{"compound": "Nb3Ge2", "space_group": "P4/mbm", "system": "(100) surface", "method": "DFT (r2SCAN)", "surface energy [J/m²]": 1.91}
{"compound": "(101)-oriented Y2IrO6 surface", "space_group": "P212121, No. 19", "method": "DFT (r2SCAN)", "surface energy [J/m²]": 1.24}
{"compound": "(101)-oriented KBa8Ag7Te8F8 surface", "space_group": "I-4m2, No. 119", "method": "r2SCAN+rVV10", "surface energy [J/m²]": 0.52}
{"compound": "(103)-oriented BaPbBr2F2 surface", "space_group": "P4mm, No. 99", "method": "DFT (r2SCAN)", "surface energy [J/m²]": 0.33}
{"compound": "(001)-oriented Zn2FeV3O11 surface", "space_group": "P-1, No. 2", "method": "DFT (r2SCAN)", "surface energy [J/m²]": 0.55}
{"compound": "(001)-oriented Y6Al3O2 surface", "space_group": "I4/mmm, No. 139", "method": "r2SCAN+rVV10", "surface energy [J/m²]": 0.83}
{"compound": "(11-23)-oriented Zn4TeSe3 surface", "space_group": "R3m, No. 160", "method": "r2SCAN+rVV10", "surface energy [J/m²]": 0.61}
{"compound": "Mn16Si15O45(CO3)", "space_group": "P1, No. 1", "system": "(11-1)-oriented surface", "method": "r2SCAN+U", "surface energy [J/m²]": 0.82}
{"compound": "(131)-oriented TlAuBr3 surface", "space_group": "Cmc21, No. 36", "method": "r2SCAN+rVV10", "surface energy [J/m²]": 0.22}
{"compound": "(010)-oriented Ag8Cd4Ge3NbTe12Se4 surface", "space_group": "Cm, No. 8", "method": "r2SCAN+rVV10", "surface energy [J/m²]": 0.41}
{"compound": "hexagonal Co2Ge", "space_group": "P63/mmc", "system": "(0001) surface", "method": "DFT (r2SCAN)", "surface energy [J/m²]": 1.15}
{"compound": "(10-17)-oriented AuSn2P surface", "space_group": "R-3m, No. 166", "method": "DFT (r2SCAN)", "surface energy [J/m²]": 0.60}
{"compound": "(100)-oriented CaNbO4 surface", "space_group": "P21/c, No. 14", "method": "DFT (r2SCAN)", "remark": "may be polar", "surface energy [J/m²]": 0.90}
{"compound": "(211)-oriented YPt2Si surface", "space_group": "Pnma, No. 62", "method": "DFT (r2SCAN)", "surface energy [J/m²]": 1.42}
{"compound": "(310)-oriented Zr5S2 surface", "space_group": "C2/c, No. 15", "method": "r2SCAN+rVV10", "surface energy [J/m²]": 1.69}
{"compound": "(01-12)-oriented U2C2Se surface", "space_group": "P-3m1, No. 164", "method": "r2SCAN+rVV10", "surface energy [J/m²]": 1.44}
{"compound": "TmAgSn", "space_group": "P63mc", "system": "(10-13) surface", "method": "r2SCAN+rVV10", "surface energy [J/m²]": 1.41}
{"compound": "(110)-oriented Ta3In surface", "space_group": "P4/mmm, No. 123", "method": "DFT (r2SCAN)", "surface energy [J/m²]": 2.07}
{"compound": "NaSbSe2", "space_group": "R-3m", "system": "(10-11) surface", "method": "r2SCAN+rVV10", "surface energy [J/m²]": 0.39}
{"compound": "Pd3HgPbSe2", "space_group": "R-3m", "system": "(0001) surface", "method": "DFT (r2SCAN)", "surface energy [J/m²]": 0.48}
{"compound": "hcp Ru", "space_group": "P63/mmc", "system": "(10-10) surface", "method": "DFT (r2SCAN)", "surface energy [J/m²]": 3.19}
{"compound": "(0001)-oriented LiSbTe2 surface", "space_group": "R-3m, No. 166", "method": "r2SCAN+rVV10", "surface energy [J/m²]": 0.35}
{"compound": "CsCuS4", "space_group": "P212121", "system": "(011) surface", "method": "r2SCAN+rVV10", "surface energy [J/m²]": 0.27}
{"compound": "SrCeO3", "space_group": "Pnma", "system": "(010) surface", "method": "DFT (r2SCAN)", "surface energy [J/m²]": 0.92}